Simulation summary

lonsdaleite germanium (0001) surface, hydrogen-terminated film, 13.2 Å thick by rSCAN -> conduction band minimum below the vacuum level 4.02 eV
SnGeBi4Se4Te4, neutral Se vacancy (VSe) (site 1 of 4) in a sheet, 28 atoms per supercell by DFT (PBEsol) (remark: doubtful) -> conduction band minimum below the vacuum level 4.72 eV
ordered HgS0.5Se0.5 (11-20) surface in P3m1, #156, t_film = 4.3 Å by DFT (PBEsol) -> conduction band minimum below the vacuum level 4.08 eV
ScTaO4 (scandium tantalate) in C2/c, #15, (010) surface plane, t_film = 16.2 Å by DFT (r2SCAN) -> conduction band minimum below the vacuum level 2.87 eV
ordered Ga0.4Al0.6As (11-20) surface in R3m, #160, t_film = 6.1 Å by DFT (PBE) -> conduction band minimum below the vacuum level 4.88 eV
CaMgH4 in P21/m, (100) surface, 11.5 Å film by HSE06@PBE -> conduction band minimum below the vacuum level 2.71 eV
NaCl, (001) film, about 14 Å thick, with Li for the outermost Na by DFT (PBEsol) -> conduction band minimum below the vacuum level 2.27 eV
ordered Zn0.5Cd0.5O (110) surface in P4/mmm, #123, t_film = 4.5 Å by DFT (r2SCAN) -> conduction band minimum below the vacuum level 4.32 eV
GaTe (gallium telluride), two-dimensional crystal by PBE+D3 -> conduction band minimum below the vacuum level 3.67 eV
AgBiS2 (silver bismuth sulfide) in R-3m, #166, (11-20) surface plane, t_film = 8.0 Å by PBE+D3(BJ) -> conduction band minimum below the vacuum level 3.83 eV
SnSSe in Cm, #8, two-dimensional crystal, thickness 1 layer by r2SCAN+D3(BJ) (remark: doubtful) -> conduction band minimum below the vacuum level 5.12 eV
w-boron nitride (11-20) surface in P63mc, #186, t_film = 7.6 Å by DFT (PBE) -> conduction band minimum below the vacuum level 2.53 eV; vs experimental value: BN (cubic, F-43m): electron affinity = -0.3 eV
GaAl2P3 (010) surface in Imm2, #44, t_film = 17.4 Å by DFT (PBE) -> conduction band minimum below the vacuum level 4.29 eV
MoSeTe in P-3m1, #164, two-dimensional crystal, 4 monolayers by PBE+D3(BJ) -> conduction band minimum below the vacuum level 3.68 eV
Bi2Sb2Te5Se in Cm, #8, two-dimensional crystal, 2 monolayers by PBE+D3(BJ) (remark: doubtful) -> conduction band minimum below the vacuum level 4.67 eV
AlPO4 in P21, (001) surface, 4.5 Å film by DFT (PBE) -> conduction band minimum below the vacuum level 2.73 eV